Compound	Symmetry	Case	Functional	Remark	Result
mercury chromite (HgCr₂O₄)	I4₁/amd	biaxially strained by -3% in the (100) plane, cell otherwise fixed	r2SCAN meta-GGA	-	computed band gap 1.06 eV
Zr₂Mn	I4/mmm	-	OFR2	-	atomic volume 18.0 Å3/atom
In2Si2O7	C2/m	+1% uniaxial strain along [001]	DFT (PBEsol)	-	longest Si bond length in the first coordination shell 1.648 angstrom; average lateral strain -0.345 %
Ag2ZnAlTe4	Aem2	-	HSE06 hybrid DFT	doubtful: it includes the strain energy of another functional's geometry	relative energy E_rel (reference: I4̄ ordering) 7.453 meV/atom